The reaction [C4H9S]* + LaCp3 → C5H5* + [C4H9S]La(C5H5)2 (LaCp3 = tris(cyclopentadienyl)lanthanum) at a full inhibitor layer of butanethiol (bound by BuSH → C4H9S* + ½ H2; 5.6 per nm²), less one molecule per cell, on pristine TiN(100) (1.78 nm² surface unit cell) was studied in optB88-vdW//r2SCAN+rVV10 (remark: not checked against measurements; in the adsorbed product the ligand only bridges to the surface; other bonds change too; the reference layer relaxed to a lower form), where its reaction energy with the products still adsorbed, referenced to the separated reactants equals 0.64 eV.